Simulation summary

formula & symmetry & case & method & average distance from each atom to its closest neighbor [angstrom] & mean distance d_avg of the 8 nearest atoms from the Au site [angstrom] \\
\hline
cubic HfMnAuRh & F-43m, No. 216 & lattice parameters set to HfMnIrRh values & r²SCAN & 2.735 & 2.735 \\